GaTa2C (R3m) by AM05 (remark: doubtful: it includes the strain energy of another functional's geometry) -> formation energy per atom -0.59 eV per atom